Calculated properties

## HgAl2F6 in Fd-3m
r²SCAN results
energy of formation: -3.4 eV per atom

## 413 MAX phase Ti₄AlN₃
GGA-PBEsol results
density: 4.89 g/cm³
energy above competing phases: -22 meV/atom
states at Fermi level: 0.15 per eV per atom
experiment: density = 4.76 g/cm³ (theoretical density from lattice parameters)

## Ti₉Mg₆N₁₆ in P2/m
r²SCAN results
net moment: 0.0 μB per atom

## Ni2Cu2Zn3Ge in R-3m, (01-18) surface
r²SCAN results
remark: on (01−18), next to Ni
barrier to splitting adsorbed H2 in r2SCAN: 0.19 eV
transition-state energy for splitting H2 in r2SCAN: 0.03 eV

## MgSm₂SiO₆ in P2₁/c
r²SCAN results
electronic permittivity by r2SCAN: 4.05

## Fe7Au2Al in Pmma, (001) surface, sites: 1
RPA, on RPBE's structures results
adsorption energy of F in the RPA: 0.85 eV

## PbRb₂Br₄ in Pbca
HSE results
calculated least direct gap: 3.39 eV
calculated band gap with spin-orbit coupling: 2.73 eV

## Al₄LiFrSb₂Te₄ in P1
HSE results
calculated band gap: 1.8 eV

## SnSc₂MgO₆(011̄5) surface in R3̄
r²SCAN results
surface energy: 1.3 J/m²

## In₈AsP₇ in Pm
r2SCAN+rVV10 results
net moment: 0.0 μB per atom

## NbIn₄Lu₁₅N₂₀ in R3m
r²SCAN results
volume: 13 Å³ per atom

## AuAsS2 in R-3
r2SCAN+rVV10 results
energy of formation: 0.0 eV per atom

## In₂Mo₂TiC₂ in P3m1
r²SCAN results
volume: 15 Å³ per atom

## SiTe₂(001) surface in P2₁/c
r2SCAN+rVV10 results
surface energy: 0.1 J/m²

## Ir₁₇Ru₁₀ in F4̄3m
GGA-PBEsol results
volume: 14 Å³ per atom

## HfGdKO₄ in Pbcm
r²SCAN results
energy of formation: -3.3 eV per atom

## MgLi₃Cs₄SbTe₃ in C2/m
HSE results
calculated band gap: 2.2 eV

## NbAcO₄ in Cc
HSE results
energy of formation: -3.2 eV per atom

## Sc3Hf2TiC4 in P-3m1
LDA results
energy of formation: -0.7 eV per atom

## Y₃CsTe₄ in R3̄m
r2SCAN+rVV10 results
energy of formation: -1.6 eV per atom

## Ca2FeTaO6 in P21/c
r2SCAN+U results
energy of formation: -3.0 eV per atom

## Ru₃TaC in Pm3̄m
r²SCAN results
bulk modulus: 313 GPa

## SrRu3O6 in C2/m, (10-1) surface
r²SCAN results
work function: 4.0 eV

## Ta₄CN₃(202̄3) surface in P6₃/mmc
r²SCAN results
surface energy: 3.0 J/m²